Computed values

Compound & System & Method & Remark & Isotropic hyperfine constant a(²⁹Si) [MHz] & b(²⁹Si) (A∥ = a + 2b) [MHz] \\
\hline
3C-silicon carbide & Al-Al pair (Al$_{Si}$–Al$_{Si}$), 3C polytype, charge -1, spin 1/2, about C2v symmetry, nucleus: Si with 4 C at 1.83 to 1.89 Å, 1.83 Å from the atom with the most spin, mean of 2 alike & HSE & the isotropic part lacks core polarization & 22.7 & -0.25 \\